Relaxed structures from a DFT study of La on Hf's site next to La on Hf's site in HfO2 (P21/c)

They can include metastable forms, forms that only their symmetry keeps from distorting, and reference structures, such as a clean host or a free molecule. Many lattices were held, and may come from another functional. Learned potentials proposed many of the starting structures, and made any amorphous part.

A supercell with the defect (46 Hf, 2 La and 96 O atoms, charge -1, net moment 1 μB), relaxed in HSE06:
144
Lattice="-4.2489 10.3633 -5.2169 4.2489 10.3633 5.2169 11.0918 -5.1816 -5.2374" pbc="T T T"
La 7.871 5.244 -9.02
O 6.529 3.697 -7.685
O 6.341 6.416 -7.606
O 6.728 9.137 -7.594
O 8.49 0.905 -7.057
O 3.378 6.047 -7.038
O 8.491 11.244 -7.017
O 8.734 6.221 -6.842
Hf 5.095 4.955 -6.718
Hf 5.048 10.192 -6.749
Hf 7.3 2.358 -6.309
Hf 2.216 7.556 -6.329
O 8.956 -1.684 -6.2
Hf 7.243 7.638 -6.192
O 9.008 3.549 -6.052
O 3.947 8.608 -6.059
O 9.064 8.586 -6.057
O 3.903 3.436 -6.038
O -1.229 8.668 -5.994
O 5.729 1.273 -5.352
O 0.651 6.415 -5.356
O 10.821 1.302 -5.348
O 10.899 6.421 -5.313
O 0.617 11.609 -5.319
O 5.711 11.624 -5.331
O 10.853 11.56 -5.343
O 5.685 6.439 -5.214
O 6.215 3.944 -5.104
O 1.127 9.095 -5.127
O 6.192 9.112 -5.064
O 8.016 1.786 -4.405
O 2.901 6.941 -4.402
O 2.9 12.123 -4.382
O 7.994 12.096 -4.415
O -2.174 12.312 -4.442
O 8.012 6.952 -4.347
Hf -0.389 7.921 -4.16
Hf 9.707 13.134 -4.158
La 9.781 -2.487 -4.086
Hf 4.65 2.811 -4.15
Hf 9.755 2.822 -4.149
Hf 4.631 7.98 -4.108
Hf 9.774 7.989 -4.137
Hf -0.44 13.202 -4.149
Hf 4.639 13.159 -4.148
Hf 6.854 0.239 -3.691
Hf 11.985 0.221 -3.708
Hf 1.778 5.374 -3.71
Hf 6.848 5.405 -3.672
Hf 12 5.409 -3.689
Hf 1.763 10.574 -3.695
Hf 6.85 10.576 -3.684
Hf 11.992 10.579 -3.724
Hf 6.832 15.729 -3.717
O 3.517 4.352 -3.459
O 8.583 9.506 -3.453
O 8.626 14.749 -3.461
O 8.575 -0.68 -3.393
O 8.585 4.346 -3.44
O 3.511 9.55 -3.45
O 3.505 14.707 -3.444
O -1.302 9.455 -3.311
O 10.4 11.634 -2.757
O 5.279 1.352 -2.722
O 10.414 1.374 -2.731
O 0.221 6.503 -2.727
O 5.285 6.542 -2.676
O 10.405 6.52 -2.74
O 0.215 11.706 -2.697
O 5.297 11.698 -2.73
O 5.304 16.876 -2.727
O 0.688 3.846 -2.557
O 5.799 -1.34 -2.516
O 5.793 3.853 -2.506
O 10.881 3.862 -2.526
O 5.783 9.032 -2.489
O 10.876 9.029 -2.546
O 0.694 14.22 -2.495
O 5.785 14.19 -2.513
O 0.88 8.994 -2.442
O 2.508 0.848 -1.801
O 7.55 0.877 -1.753
O 2.511 6.007 -1.807
O 7.563 6.019 -1.777
O 12.718 6.041 -1.83
O 2.492 11.209 -1.78
O 7.602 11.218 -1.809
O 2.512 16.387 -1.789
Hf 9.334 10.155 -1.554
Hf 4.224 -0.221 -1.537
Hf -0.89 4.962 -1.542
Hf 4.253 4.982 -1.53
Hf 9.302 4.963 -1.538
Hf -0.677 10.072 -1.458
Hf 4.218 10.15 -1.528
Hf -0.891 15.33 -1.535
Hf 4.234 15.32 -1.544
Hf 1.368 2.413 -1.135
Hf 6.411 2.392 -1.076
Hf 11.526 2.381 -1.113
Hf 1.378 7.505 -1.071
Hf 6.439 7.571 -1.073
Hf 11.522 7.562 -1.135
Hf 6.438 12.732 -1.093
Hf 1.344 12.754 -1.08
Hf 1.319 17.902 -1.096
O 3.148 3.436 -0.888
O 8.155 3.435 -0.824
O 13.18 3.481 -0.833
O 3.105 8.592 -0.821
O 8.158 8.635 -0.834
O 3.08 13.792 -0.849
O -0.157 1.192 -0.335
O 9.853 6.425 -0.161
O 4.875 6.438 -0.088
O 4.885 11.615 -0.147
O 0.354 4.039 0
O 0.11 19.285 -0.039
O 10.446 3.919 0.09
O 5.389 3.952 0.111
O 0.289 9.083 0.134
O 5.37 9.116 0.102
O 10.45 9.136 0.077
O 0.258 14.266 0.11
O 5.374 14.285 0.082
O 12.044 6.912 0.737
O 2.08 6.906 0.82
O 7.159 6.945 0.83
O 2.077 12.108 0.819
O 7.178 12.099 0.805
O 2.059 17.312 0.812
Hf 3.814 7.978 1.073
Hf 8.917 7.98 1.055
Hf 3.803 13.169 1.065
Hf 6.024 5.405 1.531
Hf 6.021 10.576 1.509
O 2.655 14.729 1.736
O 2.66 4.383 1.781
O 2.622 9.493 1.76
O 7.752 9.499 1.794
O 4.472 11.695 2.405
O 4.452 6.518 2.511
O 4.947 9.017 2.675
Hf 3.35 10.107 3.639
